Crystal; Symmetry; System; Method; Remark; Electron affinity [eV]; experimental value
CdS₃Zn₂; #36; (100) slab, 11.9 Å thin film; PBE; -; 4.1; -
In₂P₂Sr; #194; (11-20) slab, 4.1 Å thin film; PBE; -; 2.7; -
hexagonal GaS; -; 2D slab, 1 layer thick; LDA; -; 3.9; -
CdZn4S5; R3m; (11-20) surface, 3.8 Å film; PBEsol; -; 3.5; -
AsBrCu₂; #156; (11-20) slab, 5.3 Å thin film; PBEsol; -; 4.5; -
HfZr2S6; P-3m1; (0001) surface, 8.7 Å film; PBEsol; -; 4.8; -
ordered Cs₀.₅Rb₀.₅H; #166; (11-20) slab, 11.0 Å thin film; HSE06@PBE; -; 0.8; -
STeW; #160; 2D slab, 1 layer thick; BLYP; doubtful; 4.2; -
CaCl₂; #225; (311) slab, 10.0 Å thin film; HSE06@PBE; -; 2.3; -
tetragonal GeO₂; -; (001) slab, 10.2 Å thin film; HSE06@PBE; -; 6.3; -
ordered Li₂S₀.₅Se₀.₅; #166; (11-20) slab, 8.3 Å thin film; LDA; -; 2.3; -
brucite (H₂MgO₂); -; 2D slab, layer count 4; TPSS; -; 0.8; -
TeZn; -; thin (10-10)-oriented layer, roughly 11 Å in thickness, outermost Te sites occupied by Se; WC; -; 3.9; -
Br₃CsV; #194; (11-20) slab, 11.2 Å thin film; PBE; not the ground state; 2.9; -
ordered In₀.₇₅Ga₀.₂₅N; #8; (010) slab, 7.0 Å thin film; r²SCAN; -; 4.7; -
α-Ga2O3; R-3c; (0001) surface, 13.5 Å film; HSE06@PBE; -; 3.7; Ga2O3 (C2/m): electron affinity 4 eV